We ran PBEsol on Mg5Ga4Al4 (space group I4/m) and found that its volume is 18.7 Å3/atom.

When Ir2 Sc4 Zn1 (space group C2/m, No. 12) is calculated with PET-OMat-S (machine-learned potential), the volume is 19.3 Å3/atom.

We ran MACE-MPA-0 (machine-learned potential) on Sr12SiGe3O4 (space group Pm) and found that its volume is 25.8 Å3/atom.

When ordered GeS₀.₄Se₀.₄Te₀.₂ (space group R3m, No. 160) is calculated with r2SCAN, the volume is 23.5 Å3/atom.

We ran PBEsol on Ag4 Cu1 In1 (space group Amm2, No. 38) and found that its volume is 16.6 Å3/atom.

We ran HSE06 on Ga1 In1 Te3 (space group Cc, No. 9) and found that its volume is 34.6 Å3/atom.

When Pt5Te (space group C2/m) is calculated with r2SCAN, the volume is 16.4 Å3/atom.

We ran r2SCAN on Co1 Ge1 Ru3 Si3 (space group R3, No. 146) (remark: doubtful) and found that its volume is 12.9 Å3/atom.